First-principles data

[LAK on r²SCAN geometries] non-crystalline In–Ga–Zn oxide with [In]:[Ga]:[Zn] = 1:2:1, H atom (neighbours Zn at 1.55 Å (which has 4 O), Ga at 2.06 Å (4 O); nearest O at 2.43 and 2.44 Å) at interstitial H (charge -1; as H on metal; nearest metals Zn at 1.5 Å, Ga at 2.1 Å, In at 3.3 Å, Zn at 3.4 Å and Ga at 3.5 Å) (remark: such values missed their lab check, which had only other elements; a learned potential made the glass; usually not the lowest form at this charge; includes a lasting rearrangement of the glass): ²H C_Q = 0.077 MHz, η (EFG) = 0.23
[r²SCAN+rVV10] polar orthorhombic (Pca21) HfO2 with La on 3.12% of the cation sites, Gd on 3.12% of the cation sites and compensating vacancies on 1.56% of the O sites, stress-free, one quasi-random Hf30LaGdO63 cell, uniform polarization reversal with the polar and spacer layers swapping roles (remark: not checked against measurements): reaction energy of polarization switching, E_final − E_initial, without dopant rearrangement = 19.1 meV per formula unit, Psp (half the switching charge along c) = 48.4 μC/cm2
[RPBE//r²SCAN+rVV10] HfO2(-111) (monoclinic, chlorinated surface, 9.2 Cl/nm²), reaction Hf* + 4 Cl* + 2 C2H6(g) → Hf vacancy + HfCl2(C2H5)2(g) + 2 HCl(g) at a top Hf atom (originally bonded to 4 O and 3 Cl), A = 1.31 nm² per surface cell (remark: r2SCAN+rVV10 missed its lab check on which materials etch; includes the strain of a crowded layer; may include a rearrangement of the surface): total reaction energy per atom removed = 1.94 eV
[r²SCAN + SOC + Boltzmann transport with a constant mean free path] BaNi12B6 (space group R-3m, #166), r2SCAN-relaxed structure (remark: the same calculation in r2SCAN missed its lab check; a component's sign depends on the scattering that is assumed): 295 K ordinary Hall coeff. (low field, B along a, − for electrons, + for holes) = -1.68 ×10⁻¹⁰ m³/C, low-field ordinary RH (295 K, H ∥ c) = 0.613 ×10⁻¹⁰ m³/C, direction-averaged ordinary low-field Hall coefficient RH at 295 K (negative for electrons) = -0.912 ×10⁻¹⁰ m³/C
[LAK on r²SCAN geometries] amorphous In-Ga-Zn oxide (In:Ga:Zn = 4:1:1), Ga atom (bonded to 5 O; 3.84 Å from the defect) at an O vacancy holding two H (charge 0; as two H on metals; the missing O was bonded to 2 In, 1 Ga and 1 Zn; nearest metals Ga at 2.0 Å, In at 2.4 Å, Zn at 2.4 Å, In at 2.5 Å and In at 3.2 Å) (remark: such values missed their lab check; a learned potential made the glass): ⁷¹Ga NMR quadrupolar coupling parameter C_Q = -16.7 MHz
[r²SCAN+rVV10//rev-vdW-DF2] Si2H6 adsorbed on Ru(0001) precovered with 1.9 acac per nm², 1.59 nm² cell, acac: acetylacetonate (remark: the same calculation in rev-vdW-DF2 missed its lab check on clean surfaces; an adsorbate has partly split; it may split as it lands): binding energy to the surface (negative if bound) = -5.37 eV
[ωB97X-D3(BJ)] reaction BCl3(g) + SiHCl3(g) → BCl2SiCl3(g) + HCl(g): S(TS) − S(separated reactants) at 298 K and 1 bar on the singlet spin surface = -158.5 J/(mol K), ΔZPE‡ (singlet, relative to separated reactants) = -5.8 kJ/mol
[PBE0-D3(BJ)//ωB97X-D3(BJ)] the gas-phase dissociative ionization e⁻ + SiH3SiH → SiH⁺ + SiH3 + 2 e⁻ (remark: not checked against measurements): thermochemical threshold at 0 K = 10.66 eV
[r2SCAN] monoclinic ZrO2 (space group P21/c, #14), zirconium vacancy defect (Vac_Zr), total magnetic moment 1 μB for q = -1 and 0 μB for q = -2, metastable configuration at q = -1 (remark: one charge is never the lowest (negative U); the host also self-traps holes; from an extrapolated curve; such barriers missed their lab check, and real ones can be far lower): hole capture barrier Eb (classical, CCD, initial charge state q = -2) = 0.00 eV, Marcus barrier for hole capture in charge state -2 = 0.00 eV
[transition-state theory on optB88-vdW//r²SCAN+rVV10] Cu2O(100) surface bearing 5.6 bridging OH groups per nm², representing the native oxide of copper, reaction O-[C3H9Si]* + MoCl5 → O-MoCl4* + [C3H9Si]Cl at a full inhibitor layer of (dimethylamino)trimethylsilane (bound by SiMe3(NMe2) + H* → SiC3H9* + C2H7N; 2.8 per nm²), 1.43 nm² periodic slab, gas held at 10 Pa (remark: not checked against measurements; an unconfirmed saddle; its electronic state is in doubt; the adsorbed precursor is ionized, so this holds only at about one per cell; with estimated vibrations): log10 of the net rate per site in s⁻¹ at 250 °C, ignoring competing reactions = -20.1, log10 of the net rate per site in s⁻¹ at 400 °C, ignoring competing reactions = -15.6, log10 of the net rate per site in s⁻¹ at 550 °C, ignoring competing reactions = -12.6
[CCSD(T)//ωB97X-D3(BJ)] gas-phase dissociative ionization e⁻ + SeH(NEtMe) → SeH + NEtMe⁺ (rearranged) + 2 e⁻ (remark: not checked against measurements): thermochemical threshold at 0 K = 7.26 eV
[LAK on r²SCAN geometries] glassy InGaZnO4, In atom (bonded to 6 O; 3.07 Å from the defect) at interstitial H (charge -1; as H on metal; nearest metals Ga at 1.6 Å, In at 2.5 Å, In at 2.8 Å, In at 3.1 Å and Ga at 3.2 Å) (remark: such values missed their lab check, which had only other elements; a learned potential made the glass; usually not the lowest form at this charge): C_Q (e²qQ/h) of ¹¹⁵In = 183 MHz
[ωB97M-V//ωB97X-D3(BJ)] gas-phase dissociative ionization e⁻ + 4-MeOC6H4NH2 → C6H6NO⁺ (SMILES Nc1ccc([O])cc1) + CH3 + 2 e⁻, parent molecule: 4-methoxyaniline: thermochemical threshold at 0 K = 9.46 eV
[transition-state theory on rev-vdW-DF2//r²SCAN+rVV10] a-Si2N2O with mixed termination (1.7 NH2 + 3.4 OH + 3.4 NH per nm²), butanethiol adsorbed, slab cell with a surface area of 1.18 nm² (remark: not checked against measurements; one patch of a glass that a learned potential made; the slab has a lower form): Arrhenius activation energy Ea,des for desorption of the intact molecule, T = 250 °C = 0.57 eV, log10 of the rate constant for non-dissociative desorption in s⁻¹ at 150 °C = 10.3, log10 of the rate constant for non-dissociative desorption in s⁻¹ at 250 °C = 11.6, log10 of the rate constant for non-dissociative desorption in s⁻¹ at 350 °C = 12.4, log10 of the rate constant for non-dissociative desorption in s⁻¹ at 450 °C = 13.0
[LDA] t-ZrO2 (P42/nmc) with 3.12% N on the anion sites and 1.56% compensating O vacancies (per O site), epitaxially constrained to the polar phase's 0% biaxially strained (111) plane, in its own most stable orientation, Zr32O61N2 cell (remark: the same calculation in r2SCAN+rVV10 missed its lab check): average clamped static dielectric constant = 38.3, strain-clamped static relative permittivity normal to the film, c axis at about 55° to the normal = 37.4, smallest principal component of the clamped static dielectric tensor = 21.6, middle principal static relative permittivity at fixed strain = 46.0, largest eigenvalue of the static dielectric tensor at fixed strain = 47.3
[PBE0-D3(BJ)//ωB97X-D3(BJ)] gas-phase ion-pair formation e⁻ + SiEt(NMe2)3 → Si(NMe2)3⁺ + C2H5⁻ + e⁻ (remark: not checked against measurements): thermochemical threshold at 0 K = 8.92 eV